Relaxed structures from a DFT study of these cases:
- the etch step (*Si)SiF3 + Br2(g) → *SiBr + SiBrF3(g) (Br2 breaking the last Si-Si back bond; once the site has reacted with 2 F2) on Si(100)-(2×1), with one F on each dimer atom
- the etch step Br2(g) → Br (on a further Si) + Br (on a further Si), with the surface's Si-Si parted (the first reaction of Br2 near the Si-Si back bond of (*Si)SiF3; once the site has reacted with 2 F2) on Si(100)-(2×1), with one F on each dimer atom

They can include metastable forms, forms that only their symmetry keeps from distorting, and reference structures, such as a clean host or a free molecule. Many lattices were held, and may come from another functional. Learned potentials proposed many of the starting structures, and made any amorphous part.

A slab (2 Br, 12 F, 16 H and 56 Si atoms), relaxed in r2SCAN+rVV10 with the first 32 atoms held:
86
Lattice="10.8715 0 0 0 10.8715 0 0 0 27.5" pbc="T T F"
H 0.81 0.81 6
H 6.24 0.8 6
H 1.91 1.91 6
H 7.35 1.91 6
H 3.52 3.52 6
H 8.96 3.52 6
H 4.63 4.63 6
H 10.07 4.63 6
H 0.8 6.24 6
H 6.24 6.24 6
H 1.91 7.35 6
H 7.35 7.35 6
H 3.52 8.96 6
H 8.96 8.96 6
H 4.63 10.07 6
H 10.07 10.07 6
Si 0 0 6.93
Si 5.44 0 6.93
Si 2.72 2.72 6.93
Si 8.15 2.72 6.93
Si 0 5.44 6.93
Si 5.44 5.44 6.93
Si 2.72 8.15 6.93
Si 8.15 8.15 6.93
Si 4.08 1.36 8.29
Si 9.51 1.36 8.29
Si 1.36 4.08 8.29
Si 6.79 4.08 8.29
Si 4.08 6.79 8.29
Si 9.51 6.79 8.29
Si 1.36 9.51 8.29
Si 6.79 9.51 8.29
Si 8.13 0.023 9.644
Si 5.455 2.709 9.65
Si 10.852 2.739 9.635
Si 2.702 5.458 9.649
Si 0.026 8.13 9.648
Si 5.424 8.15 9.649
Si 2.741 10.846 9.614
Si 8.151 5.425 9.671
Si 1.334 1.312 10.89
Si 4.061 4.069 10.945
Si 9.499 9.499 10.92
Si 6.732 6.756 11.008
Si 4.093 9.528 11.019
Si 6.802 1.38 11.07
Si 9.538 4.093 11.065
Si 1.393 6.814 11.081
Si 2.713 2.643 12.191
Si 8.145 8.143 12.251
Si 10.853 10.862 12.251
Si 5.339 5.394 12.388
Si 2.749 8.227 12.439
Si 5.439 10.862 12.425
Si 8.165 2.757 12.451
Si 0.041 5.447 12.469
Si 1.39 3.884 13.643
Si 9.564 1.322 13.705
Si 3.997 1.364 13.687
Si 9.487 6.872 13.705
Si 6.909 9.521 13.704
Si 1.298 9.586 13.725
Si 6.766 4.144 13.778
Si 4.175 6.913 13.788
F 2.621 4.479 14.554
Si 0.473 2.182 14.945
Si 7.71 5.978 14.929
Si 6.056 7.747 14.93
Si 10.36 8.685 14.921
Si 8.688 10.406 14.921
Si 2.203 0.496 14.952
Si 5.427 2.662 15.014
F 1.287 6.388 15.422
F 6.429 1.623 15.703
Si 2.834 6.687 15.683
F 4.609 3.362 16.176
F 2.811 8.188 16.205
F 0.079 2.622 16.432
F 8.19 5.622 16.424
F 5.682 8.102 16.449
F 2.619 0.153 16.456
F 10.657 8.378 16.464
F 8.365 10.717 16.455
F 3.318 5.778 16.862
Br 6.333 4.982 18.454
Br 4.543 4.279 19.691

A slab (2 Br, 12 F, 16 H and 56 Si atoms), relaxed in r2SCAN+rVV10 with the first 32 atoms held:
86
Lattice="10.8715 0 0 0 10.8715 0 0 0 27.5" pbc="T T F"
H 0.81 0.81 6
H 6.24 0.8 6
H 1.91 1.91 6
H 7.35 1.91 6
H 3.52 3.52 6
H 8.96 3.52 6
H 4.63 4.63 6
H 10.07 4.63 6
H 0.8 6.24 6
H 6.24 6.24 6
H 1.91 7.35 6
H 7.35 7.35 6
H 3.52 8.96 6
H 8.96 8.96 6
H 4.63 10.07 6
H 10.07 10.07 6
Si 0 0 6.93
Si 5.44 0 6.93
Si 2.72 2.72 6.93
Si 8.15 2.72 6.93
Si 0 5.44 6.93
Si 5.44 5.44 6.93
Si 2.72 8.15 6.93
Si 8.15 8.15 6.93
Si 4.08 1.36 8.29
Si 9.51 1.36 8.29
Si 1.36 4.08 8.29
Si 6.79 4.08 8.29
Si 4.08 6.79 8.29
Si 9.51 6.79 8.29
Si 1.36 9.51 8.29
Si 6.79 9.51 8.29
Si 8.133 0.019 9.647
Si 5.458 2.707 9.646
Si 10.854 2.737 9.634
Si 2.698 5.463 9.648
Si 0.023 8.132 9.649
Si 5.422 8.152 9.65
Si 2.739 10.846 9.614
Si 8.153 5.423 9.671
Si 1.332 1.309 10.893
Si 4.062 4.073 10.93
Si 9.5 9.495 10.933
Si 6.732 6.756 11.003
Si 4.09 9.531 11.023
Si 6.805 1.378 11.069
Si 9.545 4.092 11.064
Si 1.387 6.819 11.084
Si 2.721 2.647 12.173
Si 8.145 8.131 12.259
Si 10.851 10.863 12.267
Si 8.175 2.752 12.446
Si 5.333 5.396 12.374
Si 2.741 8.235 12.443
Si 5.435 10.87 12.427
Si 0.042 5.446 12.474
Si 1.403 3.877 13.628
Si 9.562 1.322 13.726
Si 3.991 1.382 13.684
Si 6.771 4.148 13.748
Si 9.481 6.857 13.726
Si 6.9 9.518 13.696
Si 1.3 9.594 13.747
Si 4.164 6.91 13.779
F 2.631 4.461 14.554
Si 7.685 5.968 14.94
Si 6.044 7.745 14.919
Si 10.356 8.678 14.923
Si 8.678 10.392 14.919
Si 2.214 0.509 14.97
Si 0.472 2.204 14.955
Si 5.452 2.668 14.995
F 1.29 6.359 15.445
F 6.455 1.606 15.652
Si 2.836 6.676 15.683
F 4.717 3.394 16.199
F 2.798 8.176 16.207
F 2.743 0.143 16.432
F 0.052 2.786 16.386
F 5.669 8.086 16.442
F 8.046 5.583 16.453
F 10.623 8.35 16.47
F 8.326 10.658 16.461
F 3.352 5.776 16.859
Br 10.857 0.125 18.293
Br 1.507 1.57 19.201

A slab (1 Br, 9 F, 16 H and 55 Si atoms), relaxed in r2SCAN+rVV10 with the first 32 atoms held:
81
Lattice="10.8715 0 0 0 10.8715 0 0 0 27.5" pbc="T T F"
H 0.81 0.81 6
H 6.24 0.8 6
H 1.91 1.91 6
H 7.35 1.91 6
H 3.52 3.52 6
H 8.96 3.52 6
H 4.63 4.63 6
H 10.07 4.63 6
H 0.8 6.24 6
H 6.24 6.24 6
H 1.91 7.35 6
H 7.35 7.35 6
H 3.52 8.96 6
H 8.96 8.96 6
H 4.63 10.07 6
H 10.07 10.07 6
Si 0 0 6.93
Si 5.44 0 6.93
Si 2.72 2.72 6.93
Si 8.15 2.72 6.93
Si 0 5.44 6.93
Si 5.44 5.44 6.93
Si 2.72 8.15 6.93
Si 8.15 8.15 6.93
Si 4.08 1.36 8.29
Si 9.51 1.36 8.29
Si 1.36 4.08 8.29
Si 6.79 4.08 8.29
Si 4.08 6.79 8.29
Si 9.51 6.79 8.29
Si 1.36 9.51 8.29
Si 6.79 9.51 8.29
Si 8.131 0.02 9.645
Si 10.852 2.74 9.633
Si 2.705 5.452 9.648
Si 0.028 8.127 9.644
Si 5.429 8.15 9.649
Si 2.743 10.844 9.607
Si 5.453 2.714 9.655
Si 8.14 5.428 9.681
Si 1.333 1.305 10.878
Si 9.501 9.491 10.919
Si 4.059 4.075 10.96
Si 6.715 6.759 11.033
Si 4.108 9.539 11.012
Si 6.806 1.383 11.07
Si 9.537 4.093 11.063
Si 1.394 6.808 11.073
Si 2.711 2.623 12.181
Si 10.851 10.864 12.242
Si 8.161 8.132 12.259
Si 5.285 5.421 12.435
Si 2.751 8.235 12.409
Si 5.451 10.87 12.434
Si 8.169 2.759 12.45
Si 0.045 5.439 12.466
Si 1.405 3.881 13.629
Si 9.581 1.329 13.707
Si 4.006 1.375 13.7
Si 9.497 6.851 13.725
Si 6.944 9.533 13.694
Si 1.312 9.585 13.695
Si 6.763 4.159 13.757
Si 4.169 7.038 13.855
F 2.635 4.52 14.468
Si 2.213 0.481 14.942
Si 0.496 2.184 14.946
Si 10.402 8.669 14.905
Si 8.726 10.4 14.924
Si 5.442 2.692 15.015
Si 7.706 5.968 14.951
Si 6.106 7.778 14.952
F 6.428 1.642 15.714
Br 2.888 6.99 15.731
F 4.68 3.446 16.186
F 2.621 0.071 16.435
F 0.091 2.606 16.438
F 10.761 8.302 16.424
F 8.085 5.569 16.456
F 5.803 8.185 16.471
F 8.394 10.709 16.457

A slab (2 Br, 12 F, 16 H and 56 Si atoms), relaxed in r2SCAN+rVV10 with the first 32 atoms held:
86
Lattice="10.8715 0 0 0 10.8715 0 0 0 27.5" pbc="T T F"
H 0.81 0.81 6
H 6.24 0.8 6
H 1.91 1.91 6
H 7.35 1.91 6
H 3.52 3.52 6
H 8.96 3.52 6
H 4.63 4.63 6
H 10.07 4.63 6
H 0.8 6.24 6
H 6.24 6.24 6
H 1.91 7.35 6
H 7.35 7.35 6
H 3.52 8.96 6
H 8.96 8.96 6
H 4.63 10.07 6
H 10.07 10.07 6
Si 0 0 6.93
Si 5.44 0 6.93
Si 2.72 2.72 6.93
Si 8.15 2.72 6.93
Si 0 5.44 6.93
Si 5.44 5.44 6.93
Si 2.72 8.15 6.93
Si 8.15 8.15 6.93
Si 4.08 1.36 8.29
Si 9.51 1.36 8.29
Si 1.36 4.08 8.29
Si 6.79 4.08 8.29
Si 4.08 6.79 8.29
Si 9.51 6.79 8.29
Si 1.36 9.51 8.29
Si 6.79 9.51 8.29
Si 8.14 0.002 9.642
Si 5.444 2.742 9.646
Si 10.851 2.74 9.638
Si 0.016 8.131 9.638
Si 2.743 10.839 9.612
Si 8.152 5.421 9.676
Si 2.712 5.456 9.653
Si 5.422 8.149 9.653
Si 1.338 1.306 10.882
Si 9.491 9.464 10.948
Si 6.804 1.395 11.007
Si 4.088 4.115 10.994
Si 6.73 6.753 11.016
Si 4.089 9.52 11.028
Si 9.541 4.098 11.076
Si 1.371 6.807 11.052
Si 2.728 2.643 12.165
Si 10.852 10.847 12.243
Si 8.135 8.088 12.3
Si 5.454 0.037 12.364
Si 8.156 2.727 12.415
Si 2.7 8.211 12.418
Si 0.052 5.46 12.477
Si 5.362 5.469 12.478
Si 1.418 3.872 13.618
Si 6.956 9.598 13.625
Si 9.59 1.326 13.683
Si 3.982 1.353 13.664
Si 1.289 9.578 13.724
Si 6.753 4.087 13.775
Si 9.491 6.863 13.785
Si 4.079 6.96 13.849
F 2.69 4.472 14.487
Si 2.199 0.487 14.937
Si 0.513 2.167 14.922
F 9.594 4.056 14.934
Si 5.394 8.564 14.94
Si 8.712 10.433 14.924
Si 5.437 2.595 15.003
Si 8.418 5.168 15.044
Si 10.368 8.698 14.957
F 4.4 9.773 15.324
F 1.217 6.21 15.499
F 6.443 1.529 15.648
Si 2.757 6.555 15.748
F 4.715 3.309 16.22
F 2.676 7.99 16.421
F 2.506 0.214 16.481
F 0.191 2.502 16.454
F 10.677 8.391 16.497
F 8.365 10.742 16.453
F 3.308 5.579 16.845
Br 6.152 7.861 16.873
Br 8.202 5.192 17.232

A slab (2 Br, 12 F, 16 H and 56 Si atoms), relaxed in r2SCAN+rVV10 with the first 32 atoms held:
86
Lattice="10.8715 0 0 0 10.8715 0 0 0 27.5" pbc="T T F"
H 0.81 0.81 6
H 6.24 0.8 6
H 1.91 1.91 6
H 7.35 1.91 6
H 3.52 3.52 6
H 8.96 3.52 6
H 4.63 4.63 6
H 10.07 4.63 6
H 0.8 6.24 6
H 6.24 6.24 6
H 1.91 7.35 6
H 7.35 7.35 6
H 3.52 8.96 6
H 8.96 8.96 6
H 4.63 10.07 6
H 10.07 10.07 6
Si 0 0 6.93
Si 5.44 0 6.93
Si 2.72 2.72 6.93
Si 8.15 2.72 6.93
Si 0 5.44 6.93
Si 5.44 5.44 6.93
Si 2.72 8.15 6.93
Si 8.15 8.15 6.93
Si 4.08 1.36 8.29
Si 9.51 1.36 8.29
Si 1.36 4.08 8.29
Si 6.79 4.08 8.29
Si 4.08 6.79 8.29
Si 9.51 6.79 8.29
Si 1.36 9.51 8.29
Si 6.79 9.51 8.29
Si 8.128 0.018 9.645
Si 5.451 2.708 9.649
Si 10.859 2.738 9.633
Si 0.025 8.126 9.647
Si 2.743 10.847 9.614
Si 8.153 5.427 9.671
Si 2.698 5.458 9.651
Si 5.423 8.156 9.652
Si 1.339 1.313 10.892
Si 4.051 4.063 10.945
Si 9.493 9.486 10.921
Si 6.733 6.76 11.005
Si 4.095 9.539 11.029
Si 6.796 1.377 11.068
Si 9.554 4.099 11.057
Si 1.39 6.815 11.086
Si 2.708 2.642 12.21
Si 10.852 10.853 12.234
Si 8.145 8.136 12.268
Si 8.182 2.752 12.418
Si 5.334 5.395 12.369
Si 2.747 8.232 12.437
Si 5.43 0.007 12.45
Si 0.044 5.448 12.486
Si 9.567 1.314 13.676
Si 3.989 1.388 13.733
Si 1.388 3.881 13.669
Si 6.794 4.151 13.72
Si 9.489 6.868 13.737
Si 6.905 9.525 13.713
Si 1.3 9.6 13.719
Si 4.17 6.909 13.775
F 2.627 4.459 14.584
Si 7.692 5.966 14.936
Si 6.049 7.741 14.92
Si 10.369 8.697 14.923
Si 8.692 10.413 14.918
Si 2.185 0.503 14.983
Si 0.437 2.186 14.957
Si 5.48 2.701 14.993
F 1.298 6.364 15.465
F 6.453 1.641 15.692
Si 2.846 6.687 15.682
F 4.799 3.529 16.168
F 2.815 8.19 16.193
F 10.76 2.639 16.39
F 8.041 5.564 16.446
F 5.67 8.07 16.445
F 2.598 0.068 16.462
F 10.679 8.404 16.467
F 8.384 10.74 16.453
F 3.376 5.8 16.864
Br 2.639 2.929 18.106
Br 1.239 1.539 19.264

A slab (2 Br, 12 F, 16 H and 56 Si atoms), relaxed in r2SCAN+rVV10 with the first 32 atoms held:
86
Lattice="10.8715 0 0 0 10.8715 0 0 0 27.5" pbc="T T F"
H 0.81 0.81 6
H 6.24 0.8 6
H 1.91 1.91 6
H 7.35 1.91 6
H 3.52 3.52 6
H 8.96 3.52 6
H 4.63 4.63 6
H 10.07 4.63 6
H 0.8 6.24 6
H 6.24 6.24 6
H 1.91 7.35 6
H 7.35 7.35 6
H 3.52 8.96 6
H 8.96 8.96 6
H 4.63 10.07 6
H 10.07 10.07 6
Si 0 0 6.93
Si 5.44 0 6.93
Si 2.72 2.72 6.93
Si 8.15 2.72 6.93
Si 0 5.44 6.93
Si 5.44 5.44 6.93
Si 2.72 8.15 6.93
Si 8.15 8.15 6.93
Si 4.08 1.36 8.29
Si 9.51 1.36 8.29
Si 1.36 4.08 8.29
Si 6.79 4.08 8.29
Si 4.08 6.79 8.29
Si 9.51 6.79 8.29
Si 1.36 9.51 8.29
Si 6.79 9.51 8.29
Si 8.132 0.016 9.647
Si 5.455 2.707 9.647
Si 10.855 2.74 9.634
Si 2.696 5.46 9.648
Si 0.024 8.13 9.648
Si 2.741 10.847 9.614
Si 8.153 5.425 9.671
Si 5.426 8.152 9.651
Si 1.336 1.314 10.89
Si 4.054 4.067 10.936
Si 9.497 9.489 10.931
Si 6.738 6.759 11.008
Si 4.095 9.534 11.021
Si 6.802 1.377 11.066
Si 9.546 4.098 11.064
Si 1.385 6.814 11.084
Si 2.713 2.644 12.195
Si 10.852 10.864 12.247
Si 8.152 8.129 12.278
Si 8.173 2.754 12.434
Si 5.332 5.395 12.365
Si 2.747 8.229 12.431
Si 5.438 10.87 12.434
Si 0.037 5.451 12.486
Si 1.394 3.886 13.649
Si 9.564 1.325 13.701
Si 3.997 1.376 13.703
Si 6.768 4.146 13.733
Si 6.91 9.526 13.709
Si 1.302 9.593 13.716
Si 4.178 6.915 13.768
Si 9.483 6.856 13.761
F 2.627 4.47 14.566
Si 0.469 2.185 14.944
Si 7.669 5.957 14.946
Si 6.049 7.749 14.919
Si 10.372 8.698 14.922
Si 8.691 10.41 14.924
Si 2.199 0.5 14.956
Si 5.458 2.677 15
F 1.302 6.408 15.379
F 6.463 1.622 15.663
Si 2.847 6.691 15.667
F 4.725 3.418 16.194
F 2.819 8.189 16.198
F 0.065 2.623 16.43
F 5.663 8.083 16.44
F 2.606 0.152 16.462
F 7.964 5.533 16.461
F 10.71 8.437 16.472
F 8.376 10.722 16.46
F 3.327 5.78 16.847
Br 10.647 6.147 18.308
Br 10.165 4.229 19.459

A slab (2 Br, 12 F, 16 H and 56 Si atoms), relaxed in r2SCAN+rVV10 with the first 32 atoms held:
86
Lattice="10.8715 0 0 0 10.8715 0 0 0 27.5" pbc="T T F"
H 0.81 0.81 6
H 6.24 0.8 6
H 1.91 1.91 6
H 7.35 1.91 6
H 3.52 3.52 6
H 8.96 3.52 6
H 4.63 4.63 6
H 10.07 4.63 6
H 0.8 6.24 6
H 6.24 6.24 6
H 1.91 7.35 6
H 7.35 7.35 6
H 3.52 8.96 6
H 8.96 8.96 6
H 4.63 10.07 6
H 10.07 10.07 6
Si 0 0 6.93
Si 5.44 0 6.93
Si 2.72 2.72 6.93
Si 8.15 2.72 6.93
Si 0 5.44 6.93
Si 5.44 5.44 6.93
Si 2.72 8.15 6.93
Si 8.15 8.15 6.93
Si 4.08 1.36 8.29
Si 9.51 1.36 8.29
Si 1.36 4.08 8.29
Si 6.79 4.08 8.29
Si 4.08 6.79 8.29
Si 9.51 6.79 8.29
Si 1.36 9.51 8.29
Si 6.79 9.51 8.29
Si 8.131 0.019 9.646
Si 5.454 2.708 9.648
Si 10.855 2.739 9.635
Si 2.699 5.459 9.649
Si 0.024 8.129 9.648
Si 2.741 10.848 9.614
Si 8.153 5.425 9.671
Si 5.424 8.153 9.65
Si 1.337 1.314 10.893
Si 4.057 4.068 10.941
Si 9.498 9.492 10.926
Si 6.733 6.758 11.006
Si 4.093 9.533 11.022
Si 6.801 1.379 11.067
Si 9.546 4.097 11.063
Si 1.389 6.816 11.083
Si 2.712 2.646 12.198
Si 8.146 8.135 12.263
Si 10.853 10.861 12.25
Si 8.172 2.757 12.436
Si 5.334 5.396 12.377
Si 2.747 8.229 12.436
Si 5.436 10.87 12.432
Si 0.043 5.449 12.48
Si 9.562 1.324 13.698
Si 3.995 1.376 13.702
Si 1.393 3.886 13.655
Si 6.774 4.148 13.748
Si 9.482 6.861 13.731
Si 6.905 9.524 13.704
Si 1.301 9.59 13.727
Si 4.168 6.911 13.779
F 2.624 4.466 14.575
Si 0.464 2.183 14.946
Si 7.688 5.968 14.943
Si 6.048 7.746 14.919
Si 10.356 8.692 14.912
Si 8.685 10.411 14.916
Si 2.198 0.501 14.96
Si 5.458 2.672 15.002
F 1.305 6.385 15.453
F 6.461 1.613 15.664
Si 2.852 6.696 15.693
F 4.723 3.41 16.197
F 2.828 8.206 16.19
F 0.055 2.62 16.43
F 5.675 8.089 16.442
F 2.608 0.16 16.466
F 8.055 5.583 16.453
F 10.642 8.402 16.468
F 8.374 10.717 16.455
F 3.394 5.797 16.855
Br 0.762 7.005 18.799
Br 1.904 5.932 20.465

A slab (2 Br, 12 F, 16 H and 56 Si atoms), relaxed in r2SCAN+rVV10 with the first 32 atoms held:
86
Lattice="10.8715 0 0 0 10.8715 0 0 0 27.5" pbc="T T F"
H 0.81 0.81 6
H 6.24 0.8 6
H 1.91 1.91 6
H 7.35 1.91 6
H 3.52 3.52 6
H 8.96 3.52 6
H 4.63 4.63 6
H 10.07 4.63 6
H 0.8 6.24 6
H 6.24 6.24 6
H 1.91 7.35 6
H 7.35 7.35 6
H 3.52 8.96 6
H 8.96 8.96 6
H 4.63 10.07 6
H 10.07 10.07 6
Si 0 0 6.93
Si 5.44 0 6.93
Si 2.72 2.72 6.93
Si 8.15 2.72 6.93
Si 0 5.44 6.93
Si 5.44 5.44 6.93
Si 2.72 8.15 6.93
Si 8.15 8.15 6.93
Si 4.08 1.36 8.29
Si 9.51 1.36 8.29
Si 1.36 4.08 8.29
Si 6.79 4.08 8.29
Si 4.08 6.79 8.29
Si 9.51 6.79 8.29
Si 1.36 9.51 8.29
Si 6.79 9.51 8.29
Si 8.131 0.022 9.644
Si 5.454 2.708 9.649
Si 10.852 2.74 9.633
Si 2.701 5.459 9.649
Si 0.025 8.13 9.648
Si 2.741 10.846 9.613
Si 8.152 5.426 9.673
Si 5.425 8.149 9.65
Si 1.332 1.312 10.887
Si 4.059 4.07 10.944
Si 9.497 9.496 10.923
Si 6.733 6.757 11.011
Si 4.094 9.53 11.02
Si 6.801 1.378 11.069
Si 9.544 4.096 11.065
Si 1.392 6.815 11.082
Si 2.703 2.648 12.187
Si 10.855 10.859 12.248
Si 8.144 8.144 12.261
Si 8.17 2.756 12.442
Si 5.341 5.389 12.386
Si 2.75 8.227 12.438
Si 5.437 10.865 12.429
Si 0.044 5.45 12.476
Si 9.565 1.321 13.698
Si 3.985 1.372 13.68
Si 1.393 3.887 13.654
Si 9.487 6.871 13.715
Si 6.906 9.526 13.716
Si 1.3 9.586 13.726
Si 6.777 4.14 13.77
Si 4.177 6.911 13.781
F 2.633 4.465 14.565
Si 0.466 2.181 14.947
Si 7.709 5.973 14.938
Si 6.059 7.737 14.926
Si 10.363 8.686 14.925
Si 8.693 10.411 14.925
Si 2.2 0.499 14.952
Si 5.45 2.641 14.991
F 1.306 6.375 15.452
F 6.442 1.532 15.587
Si 2.854 6.686 15.686
F 4.714 3.33 16.214
F 2.828 8.189 16.207
F 0.056 2.61 16.436
F 8.141 5.636 16.44
F 2.623 0.16 16.456
F 5.687 8.064 16.454
F 10.67 8.385 16.467
F 8.389 10.746 16.462
F 3.371 5.786 16.862
Br 7.484 3.005 18.383
Br 6.145 4.784 18.913
